First-principles data

Q: What does PBE0-D3(BJ) give for gaseous Cu(iPrCp)2?
A: The shortest center-to-ligand Cu-C distance is 2.035 angstrom, the d_max(Cu-C), center to ligand is 3.056 angstrom, the IAO partial charge of the central Cu atom is 1.05 e and the QTAIM charge on the central Cu is 0.67 e.

Task: estimate the ωB97X-D3(BJ) result for gaseous CuCp(CNMe)⁻ (doublet, anion of: (cyclopentadienyl)(methyl isocyanide)copper) (remark: the ion is at best metastable).
Answer: shortest centre–ligand Cu–C bond distance 1.868 angstrom, longest Cu(center)–C(ligand) distance 2.873 angstrom and angle subtended at Cu by C and the cyclopentadienyl ring centre 155 °

Q: What does ωB97X-D3(BJ) give for gaseous CuCp(NH3) (name: ammine(cyclopentadienyl)copper)?
A: The shortest centre–ligand Cu–C bond distance is 2.208 angstrom, the longest Cu(center)–C(ligand) distance is 2.246 angstrom, the copper–nitrogen distance is 1.978 angstrom and the angle between the Cu–Cp centroid vector and the Cu–N bond is 177 °.

Task: estimate the ωB97X-D3(BJ) result for gaseous CuCp(SMe2)⁺ (doublet, cation of: (cyclopentadienyl)(dimethyl sulfide)copper).
Answer: shortest centre–ligand Cu–C bond distance 2.205 angstrom, longest Cu(center)–C(ligand) distance 2.273 angstrom, copper–sulfur distance 2.208 angstrom and angle between the Cu–Cp centroid vector and the Cu–S bond 167 °

Task: estimate the PBE0-D3(BJ) result for gaseous CuCp(SMe2).
Answer: shortest center-to-ligand Cu-C distance 2.161 angstrom, d_max(Cu-C), center to ligand 2.238 angstrom, interatomic distance between the central copper atom and the sulfur atom of the ligand 2.123 angstrom, IAO partial charge of the central Cu atom 0.71 e and QTAIM charge on the central Cu 0.45 e